| compound | space group | case | theory | result |
|---|---|---|---|---|
| SrTiPt<sub>2</sub>Ga | No. 119 | - | r²SCAN-L | volume 20.3 Å³ per atom |
| Al4PAs2Sb | P-4m2 | on the lattice of Ga4PAs2Sb | HISS | calculated smallest direct gap 1.878 eV |
| MgMo<sub>2</sub>Pt<sub>3</sub> | No. 123 | - | MS-B86bl | formation energy -0.48 eV per atom |
| MgZnGeS<sub>4</sub> | No. 82 | at the lattice parameters of CdZnGeS<sub>4</sub> | DFT (r2SCAN) | static dielectric constant 8.0 |